Relaxed structures from a DFT study of Sc on Si's site at the C core of the Frank partial of vacancy type in SiC (P63mc)

They can include metastable forms and reference structures, such as a clean host or a free molecule. Learned potentials proposed many of the starting structures, and made any amorphous part.

The defect in the dipole's cell (C360ScSi359, charge +1), relaxed in r2SCAN:
720
Lattice="15.9459 -19.0004 0.0069 16.0182 19.0004 0.1043 0 0 12.3107" pbc="T T T"
C 15.936 -9.072 0.033
C 21.251 -8.985 0.053
Si 19.472 -8.427 0.051
C 14.198 -6.49 0.05
C 19.481 -6.54 0.072
Si 15.984 -5.93 0.068
Si 21.236 -5.86 0.075
C 16.032 -4.059 0.104
C 21.253 -3.995 0.095
C 10.72 -3.724 0.066
Si 17.797 -3.436 0.11
Si 12.558 -3.348 0.101
C 17.873 -1.563 0.149
C 8.981 2.882 0.112
Si 10.737 3.762 0.146
Si 21.248 3.988 0.146
Si 16.033 4.057 0.149
C 10.689 5.614 0.112
Si 7.115 5.776 0.066
C 21.274 5.848 0.107
C 16.009 5.929 0.121
Si 12.461 6.382 0.115
Si 17.771 6.57 0.114
C 7.125 7.674 0.062
C 12.469 8.258 0.095
C 17.767 8.461 0.091
Si 10.662 8.693 0.085
Si 15.992 9.078 0.09
C 10.664 10.57 0.065
C 12.696 -1.518 0.182
Si 10.994 -0.885 0.237
Si 16.135 -0.936 0.159
Si 21.359 -0.912 0.151
C 16.121 0.929 0.188
Si 14.388 1.55 0.2
Si 19.539 1.551 0.22
C 14.291 3.409 0.156
C 19.491 3.421 0.154
C 11.015 0.906 0.266
C 21.274 0.916 0.303
Si 9.207 1.05 0.359
Sc 6.38 0.332 1.04
C 25.257 0.461 1.348
C 8.008 -3.349 1.397
Si 4.433 -2.301 1.443
C 4.34 -0.411 1.411
Si 0.772 0.324 1.443
C 16.778 -16.75 1.48
C 18.615 -14.189 1.529
C 13.232 -14.038 1.505
Si 15.03 -13.487 1.519
C 15.042 -11.569 1.546
C 9.73 -11.103 1.52
Si 13.286 -10.825 1.539
C 7.945 -8.397 1.502
Si 11.516 -8.156 1.54
C 6.167 -5.685 1.481
Si 7.975 -5.254 1.46
C 2.613 -2.927 1.453
Si 24.228 -1.102 1.54
C 30.882 -0.307 1.545
Si 27.183 0.531 1.483
C 6.347 2.531 1.525
Si 2.658 2.887 1.491
Si 20.397 -13.488 1.559
C 20.398 -11.566 1.577
Si 18.603 -10.985 1.566
C 18.597 -9.088 1.583
C 13.267 -8.932 1.556
C 23.925 -8.737 1.602
Si 16.829 -8.453 1.579
Si 22.118 -8.296 1.598
C 16.845 -6.564 1.604
C 22.118 -6.43 1.611
C 11.524 -6.272 1.559
Si 18.611 -5.933 1.614
Si 13.343 -5.838 1.592
Si 23.866 -5.705 1.602
C 18.647 -4.061 1.642
C 13.4 -3.986 1.638
C 23.844 -3.886 1.599
Si 15.186 -3.42 1.648
Si 20.398 -3.402 1.642
Si 9.818 -3.036 1.605
Si 25.497 -2.974 1.594
C 29.107 -2.933 1.57
C 27.364 2.52 1.566
Si 29.185 3.026 1.581
Si 8.017 3.378 1.633
Si 23.876 3.798 1.578
C 8.044 5.266 1.617
C 23.931 5.644 1.59
Si 25.753 5.999 1.604
Si 9.78 6.122 1.644
Si 20.414 6.505 1.643
C 9.8 7.997 1.626
Si 7.982 8.389 1.606
C 15.123 8.422 1.634
C 20.416 8.386 1.622
Si 23.993 8.714 1.61
Si 13.331 8.946 1.63
Si 18.654 9.074 1.625
C 13.319 10.843 1.608
C 18.64 10.973 1.607
Si 11.512 11.304 1.602
Si 22.201 11.404 1.604
Si 16.855 11.629 1.605
C 11.496 13.217 1.591
C 16.835 13.547 1.586
Si 13.216 14.089 1.583
Si 18.63 14.164 1.582
Si 14.967 16.754 1.56
C 15.275 -1.554 1.696
C 20.49 -1.542 1.683
Si 13.55 -0.919 1.721
Si 18.732 -0.936 1.692
C 13.551 0.924 1.742
C 18.694 0.928 1.748
Si 16.959 1.563 1.726
C 11.673 3.319 1.694
C 16.894 3.438 1.691
C 22.091 3.358 1.689
Si 13.41 3.992 1.689
Si 18.641 4.055 1.688
C 13.37 5.842 1.659
C 18.639 5.93 1.657
Si 15.126 6.538 1.656
C 9.927 -1.191 1.786
Si 11.814 1.507 1.792
Si 22.167 1.514 1.88
C 8.707 -0.131 2.059
C 7.329 -0.674 2.643
Si 24.478 1.275 2.834
Si 7.178 -2.55 2.902
Si 3.523 0.294 2.936
C 14.037 -16.692 3.012
Si 15.869 -16.096 3.024
Si 12.381 -13.3 3.048
Si 8.849 -7.864 3.041
C 8.837 -5.965 3.019
Si 5.307 -4.961 3.014
C 5.34 -3.023 2.978
C 1.68 -0.324 2.984
C 28.055 -0.27 3.045
C 3.581 2.247 3.016
Si 5.391 2.98 3.042
C 15.911 -14.17 3.054
Si 17.709 -13.548 3.071
C 17.717 -11.629 3.099
C 12.383 -11.386 3.073
Si 15.941 -10.967 3.091
Si 21.26 -10.869 3.127
Si 10.637 -10.576 3.062
C 15.936 -9.072 3.111
C 21.251 -8.984 3.132
C 10.602 -8.684 3.072
Si 14.179 -8.368 3.102
Si 19.472 -8.426 3.129
Si 24.799 -8.033 3.142
C 14.198 -6.489 3.128
C 19.481 -6.54 3.15
C 24.8 -6.164 3.14
Si 15.984 -5.93 3.146
Si 10.662 -5.584 3.096
Si 26.522 -5.264 3.136
C 10.709 -3.712 3.146
Si 22.992 -3.313 3.137
C 26.492 -3.335 3.13
Si 28.156 -2.332 3.104
C 23.155 -1.417 3.111
Si 29.953 0.356 3.082
C 24.696 3.092 3.096
Si 26.542 3.323 3.115
C 5.364 4.929 3.106
C 26.6 5.245 3.139
Si 7.11 5.775 3.146
Si 23.073 6.324 3.14
C 7.125 7.675 3.145
C 23.075 8.198 3.147
C 10.664 10.57 3.144
C 21.302 10.839 3.145
C 15.973 10.979 3.149
Si 14.174 11.554 3.144
Si 19.536 11.58 3.144
C 14.145 13.493 3.125
C 19.525 13.497 3.124
Si 15.925 14.185 3.121
C 15.895 16.113 3.102
Si 17.716 16.747 3.092
Si 21.237 -5.86 3.153
C 16.032 -4.058 3.181
C 21.254 -3.995 3.172
Si 17.797 -3.436 3.187
Si 12.549 -3.343 3.179
C 17.872 -1.563 3.226
Si 16.133 -0.935 3.235
Si 21.359 -0.912 3.228
C 8.987 2.885 3.184
C 14.291 3.409 3.232
C 19.491 3.421 3.231
Si 10.732 3.76 3.222
Si 21.248 3.988 3.224
Si 16.033 4.058 3.225
C 10.691 5.614 3.189
C 21.274 5.848 3.184
C 16.009 5.929 3.198
Si 12.46 6.382 3.194
Si 17.77 6.57 3.192
C 12.469 8.258 3.173
C 17.767 8.462 3.169
Si 10.662 8.692 3.164
Si 21.32 8.949 3.157
Si 15.992 9.078 3.169
C 12.676 -1.512 3.258
Si 10.964 -0.877 3.311
C 16.119 0.93 3.262
Si 14.386 1.551 3.272
Si 19.54 1.551 3.296
C 11.022 0.911 3.355
C 21.275 0.916 3.38
Si 9.21 1.05 3.445
Si 6.316 0.221 4.258
C 4.473 -0.364 4.44
C 25.257 0.461 4.426
Si 7.97 -5.252 4.543
C 7.997 -3.356 4.485
C 2.622 -2.906 4.529
Si 4.449 -2.317 4.5
Si 0.769 0.324 4.519
C 16.776 -16.75 4.56
C 18.613 -14.191 4.609
C 13.231 -14.038 4.583
Si 15.029 -13.487 4.596
Si 20.393 -13.486 4.639
C 15.041 -11.569 4.624
C 9.73 -11.104 4.597
Si 18.602 -10.984 4.646
Si 13.285 -10.825 4.616
C 13.267 -8.932 4.633
C 7.944 -8.397 4.579
Si 11.516 -8.155 4.617
C 11.524 -6.271 4.633
C 6.163 -5.689 4.558
C 29.107 -2.933 4.648
Si 24.228 -1.102 4.618
C 30.88 -0.306 4.628
Si 27.183 0.531 4.561
C 6.342 2.307 4.557
C 27.363 2.52 4.645
Si 2.657 2.884 4.556
Si 14.966 16.754 4.638
C 20.395 -11.565 4.663
C 18.596 -9.087 4.661
C 23.925 -8.738 4.681
Si 16.829 -8.453 4.656
Si 22.118 -8.297 4.676
C 16.846 -6.565 4.681
C 22.118 -6.43 4.689
Si 18.612 -5.933 4.692
Si 13.343 -5.837 4.668
Si 23.866 -5.706 4.68
C 18.648 -4.061 4.719
C 13.399 -3.985 4.712
C 23.844 -3.886 4.677
Si 15.185 -3.42 4.724
Si 20.398 -3.402 4.719
Si 9.805 -3.03 4.689
Si 25.497 -2.973 4.672
Si 29.184 3.026 4.659
Si 8.025 3.325 4.696
Si 23.876 3.798 4.656
C 8.027 5.231 4.694
C 23.931 5.643 4.667
C 13.372 5.843 4.737
C 18.639 5.93 4.734
Si 25.753 5.999 4.681
Si 9.777 6.109 4.719
Si 15.127 6.539 4.734
Si 20.414 6.505 4.721
C 9.797 7.989 4.704
Si 7.982 8.387 4.684
C 15.123 8.423 4.712
C 20.416 8.386 4.7
Si 23.992 8.714 4.687
Si 13.331 8.946 4.708
Si 18.654 9.074 4.704
C 13.32 10.844 4.687
C 18.64 10.972 4.686
Si 11.512 11.304 4.681
Si 22.2 11.403 4.682
Si 16.857 11.631 4.683
C 11.496 13.217 4.669
C 16.839 13.553 4.664
Si 13.216 14.09 4.661
Si 18.635 14.168 4.657
C 15.273 -1.554 4.77
C 20.491 -1.542 4.76
Si 13.548 -0.917 4.793
Si 18.734 -0.936 4.768
C 13.563 0.925 4.82
C 18.694 0.928 4.824
Si 16.96 1.563 4.801
C 11.677 3.322 4.771
C 16.894 3.438 4.767
C 22.091 3.358 4.767
Si 13.413 3.994 4.766
Si 18.642 4.055 4.765
C 9.917 -1.185 4.892
Si 11.83 1.51 4.862
Si 22.166 1.514 4.958
C 8.743 -0.102 5.153
C 7.277 -0.567 5.647
Si 24.477 1.275 5.912
Si 7.173 -2.537 5.965
C 1.715 -0.324 6.047
Si 3.556 0.307 6.007
C 14.038 -16.691 6.09
Si 15.869 -16.096 6.101
C 15.91 -14.17 6.133
Si 17.707 -13.551 6.147
Si 12.38 -13.3 6.126
Si 10.637 -10.577 6.139
C 10.602 -8.686 6.148
Si 8.849 -7.867 6.118
C 8.839 -5.97 6.095
Si 5.311 -4.961 6.088
C 5.342 -3.012 6.051
C 28.055 -0.27 6.125
C 3.584 2.24 6.09
Si 5.394 2.922 6.103
C 17.715 -11.632 6.177
C 12.383 -11.386 6.15
Si 15.94 -10.968 6.169
Si 21.261 -10.871 6.204
C 15.936 -9.072 6.188
C 21.253 -8.986 6.211
Si 14.18 -8.369 6.179
Si 19.473 -8.428 6.206
Si 24.799 -8.033 6.22
C 14.2 -6.49 6.203
C 19.482 -6.541 6.228
C 24.801 -6.164 6.218
Si 15.986 -5.931 6.222
Si 21.237 -5.86 6.231
Si 10.665 -5.587 6.171
Si 26.522 -5.263 6.214
C 10.713 -3.715 6.22
Si 22.992 -3.313 6.215
C 26.493 -3.335 6.208
Si 28.157 -2.332 6.182
C 23.155 -1.417 6.189
Si 29.953 0.356 6.161
C 24.696 3.092 6.174
Si 26.542 3.323 6.193
C 5.379 4.883 6.163
C 26.6 5.245 6.216
Si 7.112 5.76 6.22
Si 23.073 6.324 6.217
C 7.125 7.663 6.221
C 23.075 8.197 6.224
C 17.768 8.462 6.247
Si 10.661 8.689 6.24
Si 21.32 8.949 6.235
Si 15.992 9.079 6.246
C 10.664 10.568 6.222
C 21.302 10.839 6.223
C 15.974 10.981 6.226
Si 14.175 11.555 6.221
Si 19.537 11.581 6.221
C 14.148 13.495 6.203
C 19.527 13.502 6.201
Si 15.928 14.188 6.199
C 15.902 16.117 6.18
Si 17.725 16.749 6.169
C 16.034 -4.059 6.256
C 21.253 -3.995 6.25
Si 17.798 -3.437 6.263
Si 12.553 -3.344 6.254
C 17.875 -1.564 6.301
C 12.686 -1.514 6.336
Si 16.139 -0.935 6.308
Si 21.359 -0.912 6.305
C 16.127 0.929 6.339
Si 14.397 1.552 6.347
C 8.993 2.887 6.266
C 14.294 3.41 6.309
C 19.49 3.421 6.309
Si 10.743 3.766 6.298
Si 21.248 3.988 6.301
Si 16.035 4.058 6.303
C 10.69 5.615 6.267
C 21.274 5.848 6.262
C 16.01 5.93 6.276
Si 12.462 6.383 6.271
Si 17.771 6.571 6.27
C 12.469 8.258 6.251
Si 10.98 -0.876 6.39
C 11.052 0.914 6.433
Si 19.539 1.551 6.374
C 21.274 0.916 6.458
Si 9.257 1.074 6.515
Si 6.327 0.249 7.347
C 8.004 -3.344 7.55
C 4.495 -0.358 7.524
C 25.256 0.462 7.504
C 16.782 -16.751 7.635
C 6.167 -5.686 7.634
Si 7.974 -5.252 7.611
C 2.63 -2.902 7.608
Si 4.457 -2.316 7.58
Si 0.788 0.326 7.593
Si 27.182 0.531 7.639
C 6.35 2.295 7.64
Si 2.659 2.883 7.634
C 18.616 -14.196 7.683
C 13.231 -14.038 7.66
Si 15.028 -13.487 7.674
Si 20.401 -13.509 7.707
C 15.041 -11.569 7.702
C 20.4 -11.581 7.733
C 9.73 -11.104 7.675
Si 18.605 -10.991 7.721
Si 13.285 -10.826 7.694
C 18.599 -9.092 7.739
C 13.268 -8.934 7.71
Si 16.83 -8.455 7.734
C 7.944 -8.399 7.656
Si 11.518 -8.158 7.692
C 11.528 -6.276 7.707
Si 13.346 -5.84 7.743
Si 25.497 -2.973 7.75
C 29.11 -2.931 7.726
Si 24.227 -1.101 7.696
C 30.893 -0.305 7.702
C 27.363 2.52 7.722
Si 29.184 3.026 7.737
Si 23.876 3.798 7.734
C 23.931 5.644 7.745
C 11.497 13.218 7.746
C 16.842 13.556 7.742
Si 13.218 14.091 7.739
Si 18.639 14.17 7.736
Si 14.972 16.756 7.716
C 23.925 -8.74 7.757
Si 22.119 -8.296 7.753
C 16.846 -6.566 7.759
C 22.119 -6.43 7.767
Si 18.612 -5.934 7.769
Si 23.866 -5.705 7.757
C 18.647 -4.061 7.796
C 13.406 -3.989 7.785
C 23.844 -3.886 7.755
Si 15.191 -3.421 7.799
Si 20.398 -3.402 7.797
Si 9.819 -3.044 7.763
C 15.286 -1.556 7.844
C 20.49 -1.542 7.838
Si 18.733 -0.936 7.846
Si 8.032 3.325 7.777
C 11.683 3.326 7.849
C 16.894 3.438 7.846
C 22.09 3.358 7.845
Si 13.419 3.997 7.844
Si 18.641 4.055 7.844
C 8.027 5.226 7.772
C 13.373 5.845 7.814
C 18.639 5.93 7.812
Si 25.752 5.999 7.759
Si 9.778 6.109 7.797
Si 15.129 6.54 7.811
Si 20.414 6.505 7.799
C 9.796 7.988 7.782
Si 7.981 8.384 7.761
C 15.124 8.424 7.789
C 20.416 8.387 7.778
Si 23.992 8.712 7.764
Si 13.331 8.947 7.785
Si 18.655 9.075 7.781
C 13.32 10.844 7.764
C 18.641 10.974 7.764
Si 11.512 11.304 7.758
Si 22.201 11.402 7.759
Si 16.858 11.633 7.761
Si 13.568 -0.918 7.863
C 13.58 0.925 7.895
C 18.694 0.928 7.903
Si 11.855 1.517 7.935
Si 16.96 1.562 7.88
C 9.932 -1.199 7.969
Si 22.166 1.514 8.036
C 8.754 -0.17 8.24
C 7.337 -0.613 8.665
Si 7.185 -2.56 9.046
Si 24.477 1.275 8.99
C 5.351 -3.01 9.13
C 1.725 -0.323 9.127
Si 3.564 0.313 9.097
C 14.039 -16.691 9.166
Si 15.871 -16.095 9.178
C 15.911 -14.171 9.209
Si 17.708 -13.552 9.224
Si 12.38 -13.3 9.203
C 12.384 -11.387 9.228
Si 15.941 -10.968 9.245
Si 10.638 -10.578 9.217
C 10.604 -8.687 9.226
Si 8.851 -7.871 9.192
C 8.845 -5.975 9.165
Si 10.672 -5.597 9.244
Si 5.315 -4.963 9.167
C 28.057 -0.269 9.199
Si 29.956 0.357 9.235
C 3.588 2.241 9.171
Si 5.392 2.924 9.188
C 5.381 4.88 9.241
C 17.715 -11.633 9.252
Si 21.262 -10.871 9.277
C 15.937 -9.073 9.266
C 21.253 -8.987 9.286
Si 14.18 -8.37 9.257
Si 19.473 -8.428 9.283
Si 24.799 -8.033 9.297
C 14.199 -6.49 9.282
C 19.481 -6.541 9.305
C 24.801 -6.164 9.295
Si 15.985 -5.931 9.3
Si 21.236 -5.86 9.308
Si 26.522 -5.263 9.291
C 16.034 -4.059 9.335
C 21.253 -3.995 9.328
C 10.728 -3.731 9.288
Si 12.566 -3.351 9.327
Si 17.798 -3.437 9.342
Si 22.991 -3.313 9.293
C 26.493 -3.335 9.285
Si 28.157 -2.331 9.259
C 23.154 -1.417 9.267
C 8.995 2.879 9.344
C 24.696 3.092 9.252
Si 26.542 3.323 9.27
C 26.6 5.245 9.294
C 10.69 5.614 9.344
Si 7.113 5.761 9.298
C 21.274 5.848 9.34
Si 23.073 6.324 9.296
Si 12.463 6.384 9.348
Si 17.771 6.571 9.348
C 7.125 7.663 9.297
C 23.075 8.198 9.302
C 12.469 8.258 9.328
C 17.768 8.462 9.325
Si 10.661 8.69 9.318
Si 21.32 8.949 9.313
Si 15.992 9.08 9.324
C 10.664 10.568 9.298
C 21.303 10.84 9.301
C 15.975 10.982 9.304
Si 14.176 11.556 9.299
Si 19.538 11.581 9.299
C 14.149 13.496 9.281
C 19.53 13.504 9.279
Si 15.93 14.189 9.278
C 15.906 16.119 9.258
Si 17.73 16.75 9.25
C 17.875 -1.564 9.381
C 12.716 -1.522 9.402
Si 11.029 -0.881 9.449
Si 16.138 -0.936 9.389
Si 21.358 -0.912 9.383
C 16.125 0.929 9.421
Si 14.395 1.551 9.43
C 14.293 3.409 9.389
C 19.49 3.421 9.387
Si 10.748 3.766 9.376
Si 21.248 3.988 9.379
Si 16.035 4.058 9.382
C 16.01 5.93 9.354
C 11.072 0.911 9.488
C 21.274 0.916 9.536
Si 19.539 1.551 9.453
Si 9.287 1.07 9.579
Si 6.318 0.28 10.423
C 8.032 -3.379 10.612
C 4.512 -0.354 10.623
C 25.257 0.461 10.581
C 16.782 -16.75 10.712
C 13.232 -14.038 10.738
C 7.946 -8.397 10.734
C 6.171 -5.685 10.713
Si 7.985 -5.271 10.686
C 2.635 -2.898 10.687
Si 4.466 -2.316 10.665
Si 0.776 0.326 10.669
Si 27.183 0.531 10.715
C 6.354 2.3 10.735
Si 2.662 2.884 10.721
C 18.616 -14.193 10.76
Si 15.029 -13.487 10.752
Si 20.394 -13.489 10.779
C 15.042 -11.569 10.779
C 20.396 -11.568 10.804
C 9.73 -11.103 10.753
Si 18.603 -10.985 10.796
Si 13.286 -10.826 10.772
C 18.597 -9.088 10.816
C 13.268 -8.933 10.789
C 23.925 -8.738 10.834
Si 16.829 -8.454 10.812
Si 22.118 -8.296 10.83
Si 11.518 -8.158 10.772
C 16.845 -6.565 10.837
C 22.118 -6.431 10.844
C 11.526 -6.275 10.789
Si 18.611 -5.933 10.847
Si 13.345 -5.84 10.823
Si 23.866 -5.705 10.835
C 23.844 -3.886 10.832
Si 9.846 -3.061 10.827
Si 25.497 -2.973 10.827
C 29.109 -2.932 10.802
Si 24.227 -1.102 10.773
C 30.886 -0.305 10.775
C 27.364 2.52 10.799
Si 29.185 3.026 10.814
Si 23.876 3.798 10.811
C 8.027 5.23 10.849
C 23.931 5.644 10.823
Si 25.753 5.999 10.837
Si 7.982 8.388 10.837
Si 23.993 8.714 10.842
C 13.32 10.844 10.841
C 18.642 10.974 10.842
Si 11.512 11.305 10.835
Si 22.202 11.403 10.838
Si 16.859 11.633 10.839
C 11.497 13.218 10.823
C 16.844 13.557 10.82
Si 13.217 14.091 10.816
Si 18.642 14.172 10.815
Si 14.969 16.756 10.793
C 18.647 -4.061 10.875
C 13.404 -3.987 10.868
Si 15.189 -3.421 10.88
Si 20.398 -3.402 10.875
C 15.281 -1.556 10.927
C 20.49 -1.542 10.916
Si 18.733 -0.936 10.925
Si 8.039 3.332 10.862
C 11.678 3.322 10.929
C 16.894 3.438 10.925
C 22.091 3.358 10.923
Si 13.415 3.994 10.923
Si 18.642 4.055 10.922
C 13.371 5.842 10.892
C 18.639 5.93 10.89
Si 9.779 6.111 10.876
Si 15.128 6.539 10.889
Si 20.414 6.505 10.877
C 9.797 7.989 10.86
C 15.123 8.423 10.866
C 20.416 8.387 10.856
Si 13.331 8.947 10.863
Si 18.655 9.075 10.859
C 10.013 -1.22 11.002
Si 13.56 -0.921 10.951
C 13.564 0.922 10.98
C 18.694 0.928 10.982
Si 11.833 1.512 11.021
Si 16.959 1.562 10.961
C 8.842 -0.217 11.148
Si 22.166 1.514 11.114
C 7.501 -0.699 11.483
Si 7.215 -2.586 12.099
Si 24.477 1.275 12.067
C 14.039 -16.691 12.244
Si 5.318 -4.956 12.248
C 5.362 -2.993 12.209
C 1.691 -0.324 12.194
Si 3.528 0.301 12.21
Si 15.87 -16.096 12.257
C 15.912 -14.17 12.286
Si 17.709 -13.549 12.303
Si 12.381 -13.3 12.281
C 17.717 -11.63 12.33
C 12.384 -11.386 12.306
Si 15.941 -10.967 12.323
Si 10.638 -10.577 12.295
C 10.604 -8.686 12.305
Si 14.18 -8.369 12.335
Si 8.851 -7.868 12.274
C 8.842 -5.972 12.251
Si 10.668 -5.592 12.329
Si 28.157 -2.332 12.336
C 23.155 -1.417 12.344
C 28.056 -0.269 12.277
Si 29.954 0.356 12.312
C 3.59 2.248 12.256
Si 5.391 2.988 12.301
C 24.696 3.092 12.329
Si 26.542 3.323 12.348
C 5.37 4.926 12.304
C 15.899 16.116 12.334
Si 17.722 16.746 12.331
Si 21.26 -10.869 12.355
Si 24.799 -8.032 12.374
C 24.801 -6.164 12.372
Si 26.522 -5.263 12.369
Si 22.992 -3.313 12.37
C 26.493 -3.335 12.363
C 26.6 5.245 12.372
Si 23.073 6.325 12.373
C 23.075 8.199 12.38
Si 21.32 8.949 12.39
C 21.304 10.839 12.378
C 15.973 10.98 12.38
Si 14.175 11.554 12.376
Si 19.539 11.582 12.377
C 14.146 13.494 12.357
C 19.533 13.506 12.357
Si 15.927 14.186 12.355
